Computed values

AgBi$_2$RhO$_6$ (space group R3, rhombohedral) / r2SCAN / mean on site force constant (Ag) 65 N/m / mean on site force constant (Bi) 211 N/m / mean on site force constant (Rh) 533 N/m / mean on site force constant (O) 144 N/m
Sr$_2$LaMoO$_6$ (space group P2$_1$/c, monoclinic) / r2SCAN+U / mean on site force constant (Sr) 105 N/m / mean on site force constant (La) 210 N/m / mean on site force constant (Mo) 440 N/m / mean on site force constant (O) 148 N/m
pyrochlore Nd$_2$Zr$_2$O$_7$ / r2SCAN / mean on site force constant (Nd) 178 N/m / mean on site force constant (Zr) 332 N/m / mean on site force constant (O) 180 N/m
ZnGaAlTe$_4$ (space group I$\bar{4}$, tetragonal) / r2SCAN+rVV10 / mean on site force constant (Zn) 82 N/m / mean on site force constant (Ga) 127 N/m / mean on site force constant (Al) 137 N/m / mean on site force constant (Te) 114 N/m
HfTi$_2$N (space group Cmmm, orthorhombic) / r2SCAN / mean on site force constant (Hf) 181 N/m / mean on site force constant (Ti) 227 N/m / mean on site force constant (N) 237 N/m
C$_2$H$_5$CdN$_3$O$_5$S (space group P$\bar{1}$, triclinic) / r2SCAN+rVV10 / mean on site force constant (Cd) 140 N/m / mean on site force constant (C) 891 N/m / mean on site force constant (O) 390 N/m / mean on site force constant (N) 723 N/m / mean on site force constant (H) 243 N/m / mean on site force constant (S) 1212 N/m
ZrFeP (space group Pnma) / r2SCAN / mean on site force constant (Zr) 202 N/m / mean on site force constant (Fe) 128 N/m / mean on site force constant (P) 192 N/m
ScCrV$_2$O$_6$ (space group P1, triclinic) / r2SCAN+U / mean on site force constant (Sc) 251 N/m / mean on site force constant (Cr) 325 N/m / mean on site force constant (V) 293 N/m / mean on site force constant (O) 212 N/m
BaYAgS$_3$ (space group Cmcm, orthorhombic) / r2SCAN / mean on site force constant (Ag) 75 N/m / mean on site force constant (Ba) 59 N/m / mean on site force constant (Y) 112 N/m / mean on site force constant (S) 96 N/m
WO$_2$F (space group C2/c, monoclinic) / r2SCAN+U / mean on site force constant (W) 589 N/m / mean on site force constant (O) 249 N/m / mean on site force constant (F) 145 N/m
Sc$_2$VO$_4$(AsO$_4$) (space group I$\bar{4}$m2, tetragonal) / r2SCAN / mean on site force constant (Sc) 195 N/m / mean on site force constant (V) 820 N/m / mean on site force constant (As) 792 N/m / mean on site force constant (O) 265 N/m
HfZrTiPd$_4$As$_4$ (space group Pm, monoclinic) / r2SCAN / mean on site force constant (Hf) 137 N/m / mean on site force constant (Zr) 157 N/m / mean on site force constant (Ti) 126 N/m / mean on site force constant (Pd) 119 N/m / mean on site force constant (As) 161 N/m
MnPtSe$_4$ (space group C2/m, monoclinic) / r2SCAN+rVV10 / mean on site force constant (Mn) 159 N/m / mean on site force constant (Pt) 272 N/m / mean on site force constant (Se) 128 N/m
half-Heusler ZrIrAs / r2SCAN / mean on site force constant (Zr) 236 N/m / mean on site force constant (Ir) 200 N/m / mean on site force constant (As) 145 N/m
Ti$_6$Ge$_5$ (space group Ibam, orthorhombic) / r2SCAN / mean on site force constant (Ti) 159 N/m / mean on site force constant (Ge) 158 N/m
BaNb$_8$O$_{14}$ (space group Pbam, orthorhombic) / r2SCAN / mean on site force constant (Ba) 98 N/m / mean on site force constant (Nb) 384 N/m / mean on site force constant (O) 192 N/m
Ba$_2$WMoO$_8$ (space group I$\bar{4}$, tetragonal) / r2SCAN / mean on site force constant (Ba) 95 N/m / mean on site force constant (W) 1044 N/m / mean on site force constant (Mo) 953 N/m / mean on site force constant (O) 250 N/m
RbYbO2 (space group R-3m) / r2SCAN / mean on site force constant (Rb) 57 N/m / mean on site force constant (Yb) 226 N/m / mean on site force constant (O) 127 N/m
SrCa2Te3 (space group Immm) / r2SCAN+rVV10 / mean on site force constant (Sr) 74 N/m / mean on site force constant (Ca) 58 N/m / mean on site force constant (Te) 72 N/m
Al$_2$AsP (space group P$\bar{4}$m2, tetragonal) / r2SCAN / mean on site force constant (Al) 170 N/m / mean on site force constant (As) 187 N/m / mean on site force constant (P) 188 N/m
Ba$_6$PtS$_5$ (space group C2/m, monoclinic) / r2SCAN+rVV10 / mean on site force constant (Ba) 70 N/m / mean on site force constant (Pt) 45 N/m / mean on site force constant (S) 62 N/m
BaSr(CO$_3$)$_2$ (space group C2/c, monoclinic) / r2SCAN / mean on site force constant (Ba) 95 N/m / mean on site force constant (Sr) 120 N/m / mean on site force constant (C) 888 N/m / mean on site force constant (O) 375 N/m
Ag2MnSiSe4 (space group Pmn21) / r2SCAN+rVV10 / mean on site force constant (Ag) 52 N/m / mean on site force constant (Mn) 93 N/m / mean on site force constant (Si) 231 N/m / mean on site force constant (Se) 134 N/m
CdZnTe2 (space group P3m1) / r2SCAN+rVV10 / mean on site force constant (Cd) 87 N/m / mean on site force constant (Zn) 73 N/m / mean on site force constant (Te) 113 N/m